Computed values

monoclinic C5H5ClIN (P21/m), -2.25% uniaxial strain along [001] by rev-vdW-DF2 → calculated minimum direct band gap 2.040 eV
K6AsBi (P-6m2), -1% biaxial strain in the (10-10) plane by HSE06 → calculated minimum direct band gap 0.570 eV, strain energy Es 0.740 meV per atom, average in-plane normal stress (+ tensile, − compressive) -0.257 GPa
Cr2S3Se (P3m1), +1% biaxial strain in the (0001) plane, other dimensions held by HSE06+D3(BJ) → calculated minimum direct band gap 0.740 eV
trigonal germanium carbide (P3m1), at 2 GPa by GFN1-xTB (tight binding) → calculated minimum direct band gap 3.163 eV
orthorhombic InGa5Al2P2As6 (Fmm2), -3% biaxial strain in the (001) plane by PBEsol → calculated minimum direct band gap 0.848 eV
tetragonal Hf4Ni4TlInSb2 (I-4), on the lattice of Hf4Pt4TlInSb2 by HSE06 → calculated minimum direct band gap 0.321 eV
alpha-CF4 (C2/c), at 8 GPa by r2SCAN+D3(BJ) → calculated minimum direct band gap 11.54 eV
orthorhombic carbon dioxide (Pnma), at 1 GPa by r2SCAN+D3(BJ) → calculated minimum direct band gap 7.483 eV
GaAlTe2 (I4/mcm) by MN12-SX → calculated minimum direct band gap 1.381 eV
trigonal Rb2NaCoH6 (P-3m1), +3.6% shear strain between [0001] and [1-100] by r2SCAN → calculated minimum direct band gap 2.430 eV
monoclinic SbAlCl6 (C2/m), -1% biaxial strain in the (010) plane by rev-vdW-DF2 → calculated minimum direct band gap 3.112 eV
monoclinic Cs3RhClF5 (Cm), on the lattice of Rb3RhClF5 by HSE06 → calculated minimum direct band gap 4.274 eV
monoclinic Sn4H8N2S2 (C2/c), +2% biaxial strain in the (001) plane, other dimensions held by HSE06 → calculated minimum direct band gap 2.906 eV
C4H12Br6O4Ta2 (P-1), at 0.5 GPa by HSE06+D3(BJ) → calculated minimum direct band gap 3.665 eV
InGa4PAs4 (R3m) by HSE06 → calculated minimum direct band gap 0.938 eV
monoclinic Bi4SSeTe4 (Cm) by HSEsol → calculated minimum direct band gap 1.065 eV
monoclinic AlGaNb2O8 (Cm) by HSE06 → calculated minimum direct band gap 5.369 eV
cubic Li2PtCl6 (Fm-3m) by DD-RSH-CAM → calculated minimum direct band gap 4.384 eV
trigonal ScGe2SbTe5 (P3m1), -1% biaxial strain in the (0001) plane by HSE06 → calculated minimum direct band gap 0.682 eV
monoclinic SrPb5Se6 (C2/m) by HSE06 → calculated minimum direct band gap 1.412 eV
triclinic C14H14N4O6 (P-1) by HSE06+D3 → calculated minimum direct band gap 3.602 eV
trigonal Sn4HfS4Se6 (P3m1), on the lattice of Sn4GeS4Se6 by r2SCAN+D3(BJ) → calculated minimum direct band gap 1.355 eV
triclinic C10H16N2O8Pd (P1), at 0.5 GPa by OFR2 → calculated minimum direct band gap 2.581 eV
tetragonal lanthanum orthovanadate, +2% uniaxial strain along [100] by ωB97X → calculated minimum direct band gap 9.593 eV